DFT results

compound; system; method; remark; result
R32 Ni3Se2(01-12) on P4/mbm Nb3B2(100); -; r²SCAN+rVV10; -; "work of interfacial separation 3.87 J m-2; closest atomic contact across the interface 1.99 Å; work function difference (Ni3Se2 minus Nb3B2) 1.46 eV"
LaC2/SiGe(110) stack; -; r²SCAN with HSE06 band edges; this method failed its lab check; "Schottky barrier height for electrons 0.69 eV; Schottky barrier height for holes 0.35 eV"
MoP(0001)/CdAs2(110) stack; -; r²SCAN+rVV10 with HSE06 band edges; this method failed a lab check: a barrier's change between two metals on one substrate; "Schottky barrier height for electrons 0.69 eV; Schottky barrier height for holes 0.22 eV"
Mg in place of Ga at the interface of Pd(001) on GaAs(001); 0.78×10¹⁴ per cm²; r²SCAN; "the reference site may not be converged; an idealized interface; this method failed its lab check on Si and Ge"; interfacial segregation energy relative to bulk GaAs -0.45 eV
SrPd5(10-10)/cubic GaN(110) stack; -; r²SCAN+rVV10 with HSE06 band edges; this method failed a lab check: a barrier's change between two metals on one substrate; "Schottky barrier height for electrons 1.41 eV; Schottky barrier height for holes 1.59 eV"
HfGa3/diamond(110) stack; -; r²SCAN; -; areal energy density of the interface 3.38 J m-2
KTa0.25Nb0.75O3/SrHf0.75Sn0.25O3 interface (substrate: SrHf0.75Sn0.25O3(001)); -; a dielectric-dependent hybrid with spin–orbit coupling; -; "barrier height for holes going from KTa0.25Nb0.75O3 to SrHf0.75Sn0.25O3 0.777 eV; calculated band gap Eg of KTa0.25Nb0.75O3 2.862 eV; calculated band gap Eg of SrHf0.75Sn0.25O3 6.666 eV"
monolayer GaS on Cu(100); -; r²SCAN+rVV10 with HSE06 band edges; this method failed a lab check: a barrier's change between two contacts, against spectra; "Schottky barrier height for electrons 0.584 eV; Schottky barrier height for holes 2.691 eV"